First-principles data

Compound	Space group	Case	expt.	Functional	Remark	Result
scandium indium aluminum nitride Sc2InAl3N6	No. 38	(001) biaxial strain, ε = -2%	-	PET-OMAD-S (machine-learned potential)	-	average volume per atom 9.9 Å^3/atom
intermetallic Li3Ag2	No. 123	-	-	PET-OMat-S (machine-learned potential)	-	ΔEf -0.19 eV per atom
LiCd5O3F5	R3m	-	-	SevenNet-l3i5+D3(BJ) (machine-learned potential)	-	K0 70 GPa
CuNi3In2	P-6m2	-	-	DFT-PBEsol	-	ΔEf -0.05 eV per atom
chromium manganese telluride CrMnTe2	No. 51	orthorhombic Pmma input geometry	-	DFT-PBE	-	DOS near EF (about ±0.2 eV) 0.580 states/eV per atom; electron spin polarization in an energy window around EF 7.82 %; max. atomic spin moment ms 3.853 μB
B1 PbS	-	-	shear modulus 31.9 GPa (galena, 298 K, Voigt-Reuss-Hill average), Young's modulus 70.2 GPa (rock salt, ultrasonic sound velocity), C11 124 GPa, C12 29.8 GPa (300 K), C44 24.8 GPa (galena, single crystal, 298 K), Poisson's ratio 0.28 (galena, isotropic mean value for mineral)	MACE-MPA-0 (machine-learned potential)	-	arithmetic mean of the Voigt and Reuss shear moduli 25.23 GPa; Young's modulus E in the Hill approximation 64.80 GPa; elastic stiffness constant C11 112.9 GPa; elastic stiffness constant C12 18.52 GPa; elastic stiffness constant C44 16.14 GPa; ν_VRH 0.284
vanadium tantalum niobium carbide V2TaNbC4	No. 12	-	-	PET-OMat-S (machine-learned potential)	-	ΔEf -0.49 eV per atom
rock-salt ScN	Fm-3m	-	band gap 0.9 eV	DFT-HSE06	-	theoretical bandgap energy 0.91 eV
Nb2GaC MAX phase	-	-	-	AM05	-	DOS near EF (about ±0.2 eV) 0.420 states/eV per atom
antifluorite Li2Te	-	-	-	DFT-PBEsol	without LO-TO splitting	highest phonon wavenumber at q = 0 (without LO–TO splitting) 305 cm-1
MgMn2Te3	P-3m1	on the lattice of CdMn2Te3	-	HSEsol	-	total magnetic moment per atom 0.00 μB per atom
Ge4Si	C2/m	-1.6% biaxial strain in the (100) plane	-	GFN1-xTB (tight binding)	-	E_strained − E_unstrained 5.339 meV/atom; average in-plane stress (σxx + σyy)/2 (tensile > 0) -2.248 GPa